Computed values

[r²SCAN] orthorhombic YMn6Al6 [Imm2]: worst-axis resistivity scaling figure of merit ρ_0 × λ = 40.4 ×10⁻¹⁶ Ω m²
[r2SCAN+rVV10 shifted to the HSE06 gap] trigonal RbKZrBr6 [P-31c]: long-wavelength limit of the optical refractive index n_∞ = 1.79, optical dielectric constant = 3.19, real refractive index (589 nm) = 1.85, Δn (long-wavelength limit) = 0.002, birefringence at 589 nm = 0.008, Abbe value = 17
[r²SCAN] triclinic CsAgBiF6 [P1]: effective mass of electrons in the [011] direction = 17 m_e
[r²SCAN] monoclinic Gd3CoNi [C2/m]: slope of ln(magnetic moment) vs. ln(volume) = 0.32, bulk modulus B = 48.8 GPa